DFT results

Crystal & Space group & Case & Theory & Remark & Result \\
\hline
PtIrLaSi$_2$(100) & P4/nmm & 6.3 Å film & mBEEF & - & work function Φ 4.10 eV \\
In4Sn5 & I4/mmm & neutral Sn vacancy (next to 6 In and 6 Sn), 27-atom cell & HSE06 & - & average DOS within approximately ±0.4 eV of the Fermi level 0.434 states/eV per atom \\
AuSe6Br2 & P-1 & I substituting for Br, 1 in 6 & r²SCAN & doubtful: the average over energy may be far from the value at the Fermi level itself, and can even change the other way & average DOS within approximately ±0.4 eV of the Fermi level 0.288 states/eV per atom \\
TaAlSe$_3$S & C2/m & - & SevenNet-0 (machine-learned potential) & doubtful: it includes the strain energy of another functional's geometry & enthalpy of mixing ΔH$_{mix}$ from the P2/m end members AlTaS$_4$ and AlTaSe$_4$ 7.164 meV atom⁻¹ \\
Al$_7$AuLa$_2$ & P4mm & neutral Au-site vacancy, 40-atom cell & AM05 & - & average DOS within approximately ±0.4 eV of the Fermi level 0.391 states/eV per atom \\
Al$_3$Ga$_5$N$_6$As$_2$ & P3m1 & neutral N-site vacancy (site 3 of 6), 48-atom cell & HSE06 & - & average DOS within approximately ±0.4 eV of the Fermi level 0.103 states/eV per atom \\
BiSc$_2$S(11-20) & R-3m & 5.7 Å film & HISS & - & work function Φ 3.75 eV \\
Sn$_2$GaIn$_9$ & Pmmm & - & LDA & doubtful: the k-mesh, or the interpolation on it, may be too coarse & average DOS within approximately ±0.4 eV of the Fermi level 0.389 states/eV per atom \\